Calculations on a ferroelectric Pca2_1 Hf₀.₅Zr₀.₅O₂(111) film sandwiched between Ru(0001) electrodes under short-circuit conditions (6 cation planes thick, ordered alloy, hcp Ru strained to fit the film, abrupt single-domain model, polarization counted from cubic fluorite, polarized from bottom to top, with one O vacancy just above cation plane 4 from the bottom (by its place in the cubic fluorite), on a site that is threefold in the bulk, one per 45 Å², neutral cell) with PBEsol on r2SCAN+rVV10 geometries (remark: not checked against measurements; an energy is sensitive to spin) yield a vacancy formation energy E_f (O₂ reference at 0 K, no correction) of 6.05 eV.